Simulation summary

Sc3As2 in Pnma, (010) surface, 5.8 Å film by DFT (PBEsol) → density of states within about 0.2 eV of the Fermi level 1.252 states/eV per atom
Sc5Rh6Ga in Immm by vdW-DF3-opt1 → density of states within about 0.4 eV of the Fermi level 0.361 states/eV per atom
Al5As2Sb3 in Cm by DFT (r2SCAN) → mean distance from Al to its 4 nearest neighbours 2.592 Å
Ga2In2Mg in P4/mbm, (100) surface plane, 3.6 Å thick film by DFT (r2SCAN) → mean distance to the nearest neighbour 2.706 Å, distance between the film's outermost nuclei 1.824 Å, shortest distance between two atoms 2.617 Å